Calculated properties

thallium bismuth ditelluride (TlBiTe₂) (No. 160); HSE06+D3; theoretical band-gap energy 0.61 eV
(010) InZnSbTe surface (No. 29); DFT-r2SCAN; surface energy γ 0.23 J/m²
CsCl-type HgCa (No. 221); r2SCAN+rVV10; energy width of the hyperbolic regime 0.00 eV; CIELAB chroma C*ab 15; perceptual lightness L* 85; a* (+ red, − green) 2; CIE 1976 colour parameter b* 14; lowest of the three principal plasma energies 6.76 eV
InLa₄O₃ (No. 194); DFT-r2SCAN; energy width of the hyperbolic regime 0.00 eV; CIELAB chroma C*ab 12; perceptual lightness L* 77; a* (+ red, − green) 1; CIE 1976 colour parameter b* 12; lowest of the three principal plasma energies 1.80 eV
KCa3N12 (P6/mmm); r2SCAN, intrinsic part, bands filled at 300 K; spin Hall conductivity (r2SCAN) 2 ħ/e S/cm; r²SCAN intrinsic SHC for a spin current polarized along its flow direction 2 ħ/e S/cm
Te₄S (No. 154), temperature: 300, bands: hse06, carriers: electrons, doping: 19; r2SCAN's bands fitted to HSE06's (with spin-orbit coupling); SOC-included HSE06 gap of the input bands 0.90 eV
FeMgP₂O₇ (No. 2); r2SCAN+U; largest atomic magnetic moment 3.39 μ_B; saturation magnetization 0.00 T; lowest energy among non-FM spin configurations, referenced to FM -3 meV per magnetic atom
Mg₄Se₃S (No. 160); Boltzmann equation in r2SCAN+rVV10; Wigner coherence term as a fraction of the total lattice thermal conductivity at 300 K (r2SCAN, Boltzmann transport) 1.03 %; anisotropy factor κ_lat(max)/κ_lat(min) at T = 300 K from the BTE with the r2SCAN meta-GGA 1.49; worst-direction phonon thermal conductivity kph at 300 K (Boltzmann transport, r2SCAN) 12.17 W m⁻¹ K⁻¹; mean fractional phonon linewidth at T = 300 K from r²SCAN Boltzmann transport calculations 0.73 %; mean phonon thermal conductivity κph at 300 K calculated using r2SCAN with van der Waals corrections 16.2 W m⁻¹ K⁻¹
InK₃Sb₂ (No. 72), temperature: 300; Boltzmann equation in r2SCAN+rVV10; κl,avg (300 K, phonon BTE, r2SCAN) 0.65 W m⁻¹ K⁻¹; worst-direction phonon thermal conductivity kph at 300 K (Boltzmann transport, r2SCAN) 0.51 W m⁻¹ K⁻¹; anisotropy factor κ_lat(max)/κ_lat(min) at T = 300 K from the BTE with the r2SCAN meta-GGA 1.42; mean fractional phonon linewidth ⟨Γ/ω⟩ at T = 300 K from vdW-corrected r²SCAN 4.4 %; coherence fraction κC/(κP + κC) at 300 K in vdW-corrected r2SCAN 19 %
TiHfB₄ (No. 191); DFT-r2SCAN; ΔEf -1.08 eV atom⁻¹
MgNaRbBr₂Cl₂ (No. 14); Boltzmann equation in r2SCAN; mean fractional phonon linewidth at T = 300 K from r²SCAN Boltzmann transport calculations 14.57 %
TaZn2 (Fd-3m), (100) surface; r2SCAN+rVV10; surface energy γ 2.60 J/m²
WMo6 (R-3m), (20-25) surface; r2SCAN+D4; work function 3.95 eV
dititanium nitride (Ti₂N) (No. 60); DFT-PBEsol; density 5.08 g/cm^3; decomposition energy ΔEd (compound minus competing phases) 53 meV per atom; total density of states (TDOS) at EF 0.79 per eV per atom; vs expt.: Ti2N (P42/mnm): density = 4.91 g/cm³ (X-ray density)
(112) Al₄Zn₃CaLi surface (No. 123); DFT-PBEsol; work function 3.76 eV
CdCa₄O₅ (No. 87); r2SCAN, without spin-orbit coupling, over all directions; electron effective mass 0.43 m₀